Calculated properties

According to r²SCAN, an O atom (bonded to 4 Zn; 2.98 Å from the defect) at an O vacancy (charge +2; the missing O was bonded to 1 In and 3 Zn; nearest metals Zn at 2.4 Å, In at 2.4 Å, Zn at 2.5 Å, Zn at 2.7 Å and Zn at 2.9 Å) in amorphous In-Zn-O with In:Zn = 1:3 (remark: not checked against measurements; a learned potential made the glass; without the cell's charged background, about 0.2 eV higher per unit of positive charge; with the core hole its sign may differ) has an O 1s binding energy shift without final-state effects, relative to the O average in the defect-free film of 0.65 eV and an initial-state O 1s core-level binding energy shift relative to the same atom in the defect-free structure of 0.15 eV.
At the r²SCAN level, an O atom (bonded to 2 In and 2 Ga; 2.89 Å from the defect) at interstitial H (charge +1; as a hydroxyl; nearest metals Ga at 2.4 Å, In at 2.6 Å, Ga at 2.7 Å, Ga at 2.7 Å and In at 3.2 Å) in amorphous InGaZnO_x (In/Ga/Zn molar ratio 3/2/1) (remark: such values missed their lab check; a learned potential made the glass) shows a C_Q (e²qQ/h) of ¹⁷O of 3.01 MHz and an asymmetry parameter η of the electric field gradient tensor of 0.66.
According to HSE06 ΔSCF on r2SCAN+rVV10 geometries, a surface Cu atom (bonded to O, and to N of the adsorbate; 0.5 Å below the adsorbate-free surface's top heavy atom) beside intact adsorbed pyridine on clean Cu2O(111) surface (at a coverage of 0.81/nm²) (remark: its lab check passed, but had no case like this; another termination may be more stable; the surface is metastable, as it has a lower form; includes a rearrangement of the slab; less sure for a transition metal in a compound) has a Cu 2p3/2 binding energy shift relative to the substrate peak of 0.52 eV.
At the transition-state theory on r2SCAN+rVV10 level, the reaction Si-N + H2 → Si-H + H-N of one molecule with one Si-N bond in Hf2Si2O5N2 glass (at one 1.68 Å bond picked for a low transition state, with the attacked Si bonded to 2 O and 2 N, and the leaving N to 2 Si and 1 Hf at angles of 121° and 128° to the bond) (remark: not checked against measurements; a learned potential made the glass; other bonds change too; may be several orders of magnitude too high; the search is unsure in glasses with a metal; the attacked bond doesn't fully break; no tunnelling or back reaction) shows a log10 of the reaction rate per bond in s⁻¹ at 25 °C, in equilibrium with the gas at 1 bar of -19.0.
According to r²SCAN, an O atom (bonded to 4 Zn; 2.61 Å from the defect) at an O vacancy holding one H (charge -1; as H on metal; the missing O was bonded to 1 In and 3 Zn; nearest metals In at 1.6 Å, Zn at 2.0 Å, Zn at 2.0 Å, Zn at 2.2 Å and Zn at 3.1 Å) in amorphous InGaZnO_x (In/Ga/Zn molar ratio 2/1/3) (remark: not checked against measurements; a learned potential made the glass; it may ionize in a larger cell; metals trap two of the electrons, and in HSE06 such forms are almost never as stable as charge +1; without the cell's charged background, about 0.2 eV higher per unit of positive charge; with the core hole its sign may differ) has an O 1s binding energy shift without final-state effects, relative to the O average in the defect-free film of -0.16 eV and an initial-state O 1s core-level binding energy shift relative to the same atom in the defect-free structure of -0.01 eV.
According to LAK on r2SCAN geometries, cubic In2O3 (space group Ia-3) in which I replaces 1.04% of the O atoms (4.8×10²⁰ cm⁻³) (periodic charge-neutral doping, pristine r2SCAN lattice constants, SOC not included) (remark: not checked against measurements) has a ΔE_VBM (doped minus undoped, host cores aligned) of -0.017 eV, an unfolded spectral weight of the valence band maximum of 94 %, a projection of the VBM state onto I of 1.9 %, a CBM shift upon doping, with host-core alignment of 0.018 eV, a spectral weight P_Km(k) of the conduction band edge state of 98 % and a CBM weight on I of 0.7 %.
According to HSE, the P–P complex (P_C–P_Si) in 4H-silicon carbide (No. 186) (4H polytype, charge +1, spin 1/2, on the hexagonal site of C and the quasi-cubic site of Si, about Cs symmetry, nucleus: Si with 4 C at 1.88 to 1.90 Å, 2.78 Å from the atom with the most spin) (remark: this charge is never the stable one) has a Voronoi spin population of the atom of 0.045 electrons, a p-orbital spin population in the atom's PAW sphere of 0.002 electrons and an integrated d spin density inside the atomic PAW sphere of 0.010 electrons.
At the r²SCAN level, Al on Zn's site next to Na on Zn's site in zinc-blende ZnS (F-43m) (charge 0, Cs symmetry, atom: the defect's Al, with 4 S as neighbours) (remark: the defect has a further local mode, which wasn't calculated) shows a largest eigenvalue of the on-site force-constant matrix (all other atoms held fixed) of 14.4 eV/Å², a middle eigenvalue of the on-site force-constant matrix with all other atoms held fixed of 12.3 eV/Å² and an on-site force constant along the softest direction (all other atoms fixed) of 11.7 eV/Å².
At the GGA-PBEsol level, a single In adatom on monolayer 1T-HfS2 (remark: the same calculation in r2SCAN+rVV10 missed its lab check on barriers) shows a lowest-barrier direction's hop activation energy of 0.130 eV.
At the RPBE//rev-vdW-DF2 level, Pt(CH3)2(CO)2 adsorbed on silicon-terminated PtSi(011) (lattice axes b < a < c) with a precoverage of 5.7 I per nm² (1.58 nm² surface supercell) (remark: the same calculation in rev-vdW-DF2 missed its lab check on clean surfaces; the surface itself rearranges) shows an E_ads (negative if bound) of 0.28 eV.
At the ωB97X-D3(BJ) level, the reactant complex of the gas-phase oxidative addition Ru(C2H5)Cp(CO) + HF → RuH(C2H5)CpF(CO) (singlet state) shows an entropy relative to the separated reactants at 298 K and 1 bar of -128.4 J/(mol K) and a net Hirshfeld charge on the first reactant moiety of 0.11 e.
At the rev-vdW-DF2 level, SiH3SiH2 on Mo(321) in the presence of preadsorbed acac (1.8 ligands/nm²) (1.67 nm² cell, acac: acetylacetonate) (remark: an adsorbate has partly split; an adsorbed state may be short-lived; the layer has a lower arrangement that the search missed) shows a net adsorbate charge (Bader partitioning of the electron density) of -1.00 e, a Δφ on adsorption of 0.24 eV and a largest harmonic frequency of the adsorbed species of 2068 cm^-1.
According to optB88-vdW//rev-vdW-DF2, the reaction Al(Me-amd)(CH3)2* → Al(Me-amd)(CH3)* + CH3* on Al-terminated NiAl(100) (Me-amd: N,N'-dimethylacetamidinate) (remark: the same calculation in rev-vdW-DF2 missed its lab check; close to its periodic image, so may depend on the cell's size) has an energy barrier for the surface reaction from the adsorbed initial state of 0.53 eV and a TS energy vs. gas-phase reactant of -2.64 eV.
At the r²SCAN level, a Zn atom (bonded to 5 O; 3.99 Å from the defect) at an O vacancy holding one H (charge -1; as H on metal; the missing O was bonded to 4 Zn; nearest metals Zn at 1.8 Å, Zn at 1.9 Å, Zn at 2.1 Å, Zn at 2.1 Å and Ga at 3.5 Å) in amorphous InGaZnO_x (In/Ga/Zn molar ratio 5/1/6) (remark: such values missed their lab check; a learned potential made the glass; it may ionize in a larger cell; metals trap two of the electrons, and in HSE06 such forms are almost never as stable as charge +1) shows a ⁶⁷Zn quadrupolar coupling constant C_Q of 20.1 MHz and an asymmetry parameter η of the electric field gradient tensor of 0.67.
At the harmonic transition-state theory on optB88-vdW//rev-vdW-DF2 level, AlH(CH3)* splitting into AlH* and CH3* on the (110) facet of D0₂₃-ZrAl3, Al-terminated (remark: the same calculation in rev-vdW-DF2 missed its lab check on barriers) shows a log10 of the forward rate constant in s⁻¹ at 200 °C of 6.9, a log10 of the forward rate constant in s⁻¹ at 300 °C of 7.9, a log10 of the forward rate constant in s⁻¹ at 400 °C of 8.6 and a log10 of the reverse rate constant in s⁻¹ at 300 °C, per site at unit coverages of 10.7.
At the TASK level, an O vacancy with added H near the interface of amorphous ZrO2 on amorphous Al2O3 (1.8 Å into the amorphous ZrO2 from interface 1) (remark: one site in one model; the passivant doesn't stay bonded at the defect; its depth differs with its charge; the same calculation in HSE06 missed its lab check) shows a (+3/+1) charge transition level above the VBM of amorphous ZrO2 of 2.34 eV.
According to r2SCAN+rVV10, the band of the torsion of OH bonded to Ga (one mode per cell) at the reacting site before the step O-H* + HfCl4 → O-HfCl3* + HCl on amorphous InGaZnO4 with 6.9 OH/nm² (1.2 nm² supercell) (remark: not checked against measurements; one small patch, and a learned potential made the glass) has an IR band intensity per simulation cell (electric field along the surface normal) of 18 km/mol.
At the RPBE on r2SCAN geometries level, Cr incorporated on the Al sublattice (Cr_Al) in AlSc (No. 221) (chemical-potential range limited by precipitation of the pure elements or by vacancies forming spontaneously, without other compounds as competing phases) (remark: not checked against measurements) shows a Cr impurity formation energy in the Sc-rich limit, referenced to bulk Cr of 0.14 eV and a Cr impurity formation energy in the Al-rich limit, referenced to bulk Cr of 1.00 eV.
At the r2SCAN with semicore states level, an O atom (bonded to 2 Ga and 2 Zn at 1.86 to 2.24 Å) in amorphous Ga-Zn oxide (Ga:Zn = 1:2) (defect-free, quenched sample 4) (remark: such values missed their lab check; a learned potential made the glass) shows a C_Q (e²qQ/h) of ¹⁷O of -3.60 MHz.
According to PBEsol at r2SCAN's lattice, the F–Zn complex (F_N–Zn_Ga) in wurtzite gallium(III) nitride (No. 186) (Cs-symmetric defect, net charge +1) has an interatomic distance d_F–Ga from the defect F, averaged over 3 adjacent Ga atoms of 2.139 Å.
According to HSE06-D3(BJ)//r2SCAN+rVV10, the etch step *Ga + *PH2 + HF(g) → *Ga-F + PH3(g) (HF turning PH2 into PH3; once the site has reacted with 2 HF) on pristine GaP(110) (1.25 nm² supercell) (remark: not checked against measurements) has an energy of adsorption before reaction (negative = favourable) of -0.62 eV, a net energy change from isolated reactants to isolated products of 0.70 eV, a ΔE_rxn (separated reactants → separated products, best site found) of 0.39 eV and an energy of the adsorbed products relative to the separated reactants of -0.53 eV.
According to r2SCAN+rVV10, the removal of one surface atom as SiF3(g) on F-covered Si(100) at 13.5 F atoms/nm², starting from the clean p(2×2) buckled-dimer surface (surface unit cell of 1.18 nm²) (remark: not checked against measurements; a rebuilt layer, which a real surface needn't reach; an upper bound) has an E_rem, lowest value among the sites found, any ligands sourced from the surface of 2.86 eV.
According to r2SCAN+rVV10, the band of the bend of SiH bonded to Hf and two O (mixed with the antisymmetric Hf-O stretch of O bonded to three Hf and Si; wag of H bonded to Hf and Si; one mode per cell) at the reacting site after the step O-H* + SiH3(NSi2H6) → O-SiH3* + disilazane on hydroxylated monoclinic HfO2(-111), with 2.3 terminal OH and 2.3 bridging OH per nm² (1.3 nm² cell) (remark: the product may have lower forms; less sure, as it couples to atoms that were held) has a share of the assigned vibration in the band of 27 %.
According to r²SCAN, the F-43m CdTe host with chlorine incorporated at 3.12% of the tellurium lattice positions (4.5×10²⁰ cm⁻³) (non-SOC calculation, ordered array of charge-neutral dopants, undoped r2SCAN+rVV10 cell parameters) (remark: not checked against measurements) has a number of conduction-band electrons per donor of 1.
According to r2SCAN+rVV10, the band of the rock of SiH3 bonded to O (2 modes per cell) at the reacting site after the step O-H* + SiH3(NiPr2) → O-SiH3* + HNiPr2 on amorphous SiO2 with 4.1 OH/nm² (1.5 nm² supercell) (remark: not checked against measurements; one small patch, and a learned potential made the glass; the product may have lower forms; less sure, as it couples to atoms that were held) has an IR band intensity per simulation cell (electric field along the surface normal) of 75 km/mol.
According to r²SCAN, H hopping between interstitial positions in Ta4N5 (No. 87) (top of the minimum-energy path for diffusion along [001], 1 N in the first coordination shell of H) has a shortest H-N interatomic distance of 1.12 Å, a distance from H to the nearest ideal N lattice site of 0.92 Å and a site-to-site distance d for the H jump of 2.43 Å.
At the ωB97M-V//ωB97X-D3(BJ) level, the gas-phase ligand exchange Sc(Me-amd)Cp2 + SiH3N(CH3)2 → Sc(N(CH3)2)Cp2 + SiH3N(C(CH3)(NCH3))(CH3) (Me-amd: N,N'-dimethylacetamidinate) shows an Eckart tunneling correction factor for the highest transition state at 100 °C of 1, an Eckart tunneling correction factor for the highest transition state at 200 °C of 1, an Eckart tunneling correction factor for the highest transition state at 300 °C of 1 and an Eckart tunneling correction factor for the highest transition state at 400 °C of 1.
According to optB88-vdW//rev-vdW-DF2, the reaction ZrCp2Cl2* + Si* → ZrCp2Cl* + SiCl* on Si-terminated ZrSi2(021) (axes c < a < b) (remark: this method puts whole depositions too far uphill) has a ΔE of reaction with adsorbates at infinite separation of 0.16 eV.
According to r2SCAN on r2SCAN+rVV10 geometries, a Ga atom (bonded to 3 C, and to N of the surface) of intact adsorbed GaMe3 on NH2/H-terminated AlN(10-10) (one NH2 on each top-layer Al, one H on each top-layer N) (at a coverage of 1.08/nm²) has a net Bader charge of the gallium atom in the ground state of 1.32 e, a net Bader charge of the core-ionized gallium atom, core-hole charge included of 1.58 e and an increase in the adsorbate's Bader electron population with the core hole (an overestimate of the charge transfer) of 0.18.
At the r2SCAN+rVV10 level, tetragonal Hf0.5Zr0.5O2 (P42/nmc) doped with carbon on 1.56% of the anion sites, charge-balanced by oxygen vacancies on 1.56% of the O sites (zero stress, one Hf16Zr16CO62 special quasirandom structure (SQS)) shows an ECN(C) of 4.0 and an average bond distance of C to its bonded neighbors of 2.159 Å.
At the DD-RSH-CAM level, Bi incorporated on the S sublattice (Bi_S) in stibnite antimony sulfide (at the 4c position, 3 × Sb at ⟨d⟩ = 2.75 Å) (remark: a further charge may be stable; this method missed its lab check) shows a minimum stable charge state of -1 e.
According to r2SCAN-D4//ωB97X-D3(BJ), the oxidative addition RhCl(CO)2(g) + HBr(g) → RhHBrCl(CO)2(g) (remark: the same calculation in ωB97M-V missed its lab check on activation energies) has an enthalpy of activation at 298 K (singlet pathway, from separated reactants) of -53.1 kJ mol⁻¹.